the reaction MoO(NH2)Cl3* → MoO(NH2)Cl2* + Cl* on Mo/N-terminated β-Mo2N(001) by r2SCAN+rVV10//rev-vdW-DF2 (remark: the same calculation in rev-vdW-DF2 missed its lab check) -> activation barrier from the adsorbed reactant 0.17 eV
gas-phase reaction Hf(OMe)4 → Hf(OMe)3 + OMe by r2SCAN-D4//PBE0-D3(BJ) (remark: not checked against measurements) -> bond dissociation enthalpy at 298 K 458.7 kJ/mol
bare a-InGaZnO4 surface, Cl atom (bonded to 2 Zn of the surface) of reacted Cl2 (split into Cl (on Zn) and Cl (on O and Zn)), at a coverage of 0.86/nm² by r2SCAN+rVV10 (remark: one small patch, and a learned potential made the glass; other products may be lower) -> shortest bond length Cl-Zn (to the surface) 2.27 Å, longest bond length Cl-Zn (to the surface) 2.28 Å, height above the adsorbate-free surface's top heavy atom 0.5 Å
amorphous SiO2 surface at a coverage of 4.1 OH per nm², C atom (in C2H5S; bonded to 3 H and C) of the adsorbed product of the step OH* + EtSH → SEt* + H2O, at a coverage of 0.69/nm² by PBEsol ΔSCF on r2SCAN+rVV10 geometries (remark: its lab check passed, but had no case like this; one small patch, and a learned potential made the glass; the surface is metastable, as it has a lower form; the product may have lower forms) -> core-level C 1s binding energy (from the vacuum level of the adsorbate-free surface, calibrated to one measured line) 290.35 eV
amorphous InGaZnO_x (In/Ga/Zn molar ratio 3/1/2), O atom (bonded to 1 In, 1 Ga and 2 Zn at 1.87 to 2.30 Å), quenched structure 1, no defects by r2SCAN with semicore states (remark: such values missed their lab check; a learned potential made the glass; the sign means little, as η is near 1) -> quadrupole coupling C_Q of ¹⁷O 2.81 MHz
one Cu atom on free-standing monolayer 1H-MoTe2 with O in place of one Te of the upper face, at the transition state for passing through by r2SCAN+rVV10 -> deformation energy of the sheet 1.93 eV
amorphous SiOCN with 11 at.% H (Si40O40N18C10H14 model), one HCl molecule, at one cell's bottleneck, in a ring of 8 Si, 1 C, 2 N and 5 O atoms, centred 2.19 Å from the nearest atom of the undisturbed glass, closest contact H to H 2.09 Å by r2SCAN+rVV10 (remark: the glass is a bond-switching model; for the intact gas, which may also react with the glass) -> length of the hop over the barrier 4.9 Å, largest net move of an atom of the glass in the hop over the barrier 0.1 Å, barrier of that single hop from its shallower side (at coarser settings) 0.85 eV, barrier of that single hop from its deeper side (at coarser settings) 0.96 eV
zinc-blende GeSi, Ta at an interstitial site (Ta_i) by r²SCAN (remark: this charge state isn't settled) -> distance from the Ta atom to its nearest neighbour, Si (charge +1) 2.43 Å
cubic molybdenum [Im-3m, #229], Y on Mo's site at the top of the slip by 1/2[1-11] on (110) by r²SCAN (remark: not checked against measurements) -> segregation energy (on the site nearest the fault plane, negative if bound) -0.761 eV, change in the fault energy per 1% of sites (estimated for a dilute random solution) -30.1 mJ/m²
OSG (SiCOH) with two methyl groups per three Si atoms (modeled as Si27C18O45H54), reaction Si-O + HBr → Si-Br + H-O of one molecule with one Si-O bond, one bond chosen for a low TS, 1.63 Å long, coordination 3 O + 1 C at the attacked Si and 2 Si at the leaving O, angle at that O 140° by r2SCAN on r2SCAN+rVV10 geometries (remark: not checked against measurements; the glass is a bond-switching model) -> energy of the molecule beside the bond before it reacts (relative to the free gas and the empty glass) -0.12 eV
hexafluorobutadiene adsorbed on bare Co(0001), coverage 1.19 per nm², intact by vdW-DF2 -> shortest bond from adsorbate C to surface Co 1.98 Å
atomic F on the Si-terminated tetragonal MoSi2(112) surface, fluorine coverage of 1.2 nm⁻², most stable position by rev-vdW-DF2 -> largest displacement of a host atom 0.12 Å, strain energy of the host lattice 0.05 eV
the gas-phase dissociative ionization e⁻ + BMe2(NEtMe) → BMe2 + NEtMe⁺ (rearranged) + 2 e⁻ by CCSD(T)//ωB97X-D3(BJ) (remark: not checked against measurements) -> thermochemical threshold energy at 0 K 10.54 eV
gaseous GaCl(NH2), name: amidochlorogallium by PBE0-D3(BJ)//ωB97X-D3(BJ) (remark: not checked against measurements) -> vertical ionization energy 8.76 eV, adiabatic ionization energy 7.47 eV, vertical electron affinity 1.62 eV, adiabatic electron affinity 2.19 eV, anion vertical detachment energy 2.76 eV
single Ru adatom on a 2-ML pseudomorphic Ag film on Ru(0001) by transition-state theory on PBEsol (remark: not checked against measurements; the adatom is metastable, as it's lower once it enters or rearranges the surface; the added element's arrangement is assumed; the prefactor is assumed, and may be tenfold off) -> rate per path of exchange with a surface atom (25 °C) 64 s⁻¹, rate per path of exchange with a surface atom (100 °C) 13000 s⁻¹, rate per path of exchange with a surface atom (250 °C) 6e+06 s⁻¹, rate per path of exchange with a surface atom (400 °C) 1.9e+08 s⁻¹
monoclinic zirconium dioxide, N at an interstitial site (N_i), charge 0, spin 1/2, about C1 symmetry, nucleus: Zr with 7 O at 2.10 to 2.32 Å and 1 N at 2.20 Å, 2.2 Å from the atom with the most spin by HSE (remark: this charge is never the stable one; the isotropic part is numerically unsure by about 3 MHz; the isotropic part lacks core polarization) -> isotropic ⁹¹Zr hyperfine coupling a 5.28 MHz
c-boron nitride, Ta atom occupying a B lattice site (TaB), charge q = 0, 2S = 2 by PBEsol (partly with r2SCAN force constants) + T-matrix (remark: not checked against measurements; leaves out scattering by the defect's spin or reorientation; rough, as a distortion around the defect is nearly unstable; the force constants are rough) -> resonant phonon-scattering frequency 1.3 THz
P-doped silica glass (PSG, atomic P/Si = 1/8, Si32P4O74 supercell), one CO2 molecule, at the transition state in one cell's bottleneck window, ringed by 8 silicon, 2 phosphorus and 10 oxygen atoms, centered 2.21 Å from the nearest atom of the unperturbed matrix, closest approach 2.60 Å between carbon and oxygen by r2SCAN+rVV10 (remark: the glass is a bond-switching model) -> harmonic wavenumber of the guest with the glass held still (highest mode) 2410 cm-1, harmonic wavenumber of the guest with the glass held still (2nd highest mode) 1350 cm-1, harmonic wavenumber of the guest with the glass held still (3rd highest mode) 650 cm-1, harmonic wavenumber of the guest with the glass held still (4th highest mode) 600 cm-1, harmonic wavenumber of the guest with the glass held still (5th highest mode) 220 cm-1, harmonic wavenumber of the guest with the glass held still (6th highest mode) 180 cm-1
nitrided GeO2 film on the Ge(001) substrate, Ge atom (bonded to 4 O at 1.75 to 1.76 Å; 4.2 Å into the amorphous GeO2 from the interface) in a stack by r2SCAN ΔSCF on HSE06 geometries (remark: atoms' shifts narrowly missed their lab check; one small model of the interface; a final state kept from drawing electrons into an empty level; includes this model's interface dipole) -> core-level Ge 2p binding-energy shift (relative to the mean line inside the Ge) 2.45 eV
P21/c monoclinic phase of Hf0.5Zr0.5O2 with Si dopants occupying 6.25% of cation sites, +3% biaxial strain relative to the polar phase's (001) plane, lowest-energy orientation for this phase, one Hf15Zr15Si2O64 SQS cell by LDA (remark: not checked against measurements) -> mean static permittivity (at fixed strain) 18.1, static permittivity normal to the film (at fixed strain, with its long axis in the film's plane and its twofold axis in the film's plane) 19.7, mean optical permittivity 5.01, lowest principal static permittivity (at fixed strain) 15.9, middle principal static permittivity (at fixed strain) 18.6, highest principal static permittivity (at fixed strain) 19.7
amorphous In-Ga-Zn oxide (In:Ga:Zn = 10:1:1), O atom (neighbours In at 2.19 Å (which has 6 O), In at 2.20 Å (5 O), In at 2.25 Å (6 O)), defect-free, quenched sample 4 by LAK ΔSCF on r2SCAN geometries (remark: not checked against measurements; a learned potential made the glass) -> core-level O 1s binding-energy shift (relative to its element's mean in the defect-free film) -0.17 eV
formation of the InCl(PH3)⁺/Cl⁻ ion pair in electron collisions with free InCl2(PH3) molecules by CCSD(T)//ωB97X-D3(BJ) (remark: not checked against measurements) -> thermochemical threshold energy at 0 K 6.88 eV
amorphous Si3N4 with 4.3 NH2 and 4.3 NH per nm², O atom (bonded to Ru; accepting 2 H bonds from N) of intact adsorbed RuO4, coverage 0.86 per nm² by HSE06 ΔSCF on r2SCAN+rVV10 geometries (remark: its lab check passed, but had no case like this; one small patch, and a learned potential made the glass; the surface is metastable, as it has a lower form; a bond of the surface opens; less sure, as electrons probably drifted into a level that the hole pulls down) -> core-level O 1s binding energy (from the vacuum level of the adsorbate-free surface, calibrated to one measured line) 534.78 eV
HfO2 on In3GaZn2O8 (both amorphous), Ga atom (bonded to 3 O at 1.85 to 1.98 Å and 1 Zn at 2.48 Å; 5.2 Å from the defect's centre; 1.1 Å into the amorphous In3GaZn2O8 from the interface) at an O vacancy with added H (charge +1; 0.4 Å into the amorphous HfO2 from the interface) in a stack by HSE06 ΔSCF (remark: atoms' shifts narrowly missed their lab check; one small model of the interface; atoms move off their sites; the passivant doesn't stay bonded at the defect) -> core-level Ga 2p binding-energy shift (relative to the mean line inside the amorphous In3GaZn2O8 without the defect) -0.18 eV